We ran r2SCAN on oxygen-vacancy–hydrogen complex near the interface of an amorphous Al2O3 film on amorphous In3GaZn2O8 (2.6 Å into the amorphous In3GaZn2O8 from interface 1) (remark: one site in one model; the defect moves or rebonds away from this site; a lower structure may be missing; the passivant doesn't stay bonded at the defect; includes a wider rearrangement of the stack; its depth differs with its charge; not checked against measurements) and found that its passivation reaction energy (negative if exothermic) exchanging atoms with H2 molecules (Fermi level at mid-gap of amorphous In3GaZn2O8) is -1.91 eV.
When near-interface Sn_Ga plus H in an a-HfO2/a-InGa3Zn2O8 stack (1.4 Å into the amorphous InGa3Zn2O8 from interface 1) is calculated with r2SCAN (remark: one site in one model; includes a wider rearrangement of the stack; the passivant doesn't stay bonded at the defect; not checked against measurements), the passivation reaction energy (negative if exothermic) exchanging atoms with H2 molecules (Fermi level at mid-gap of amorphous InGa3Zn2O8) is -2.47 eV.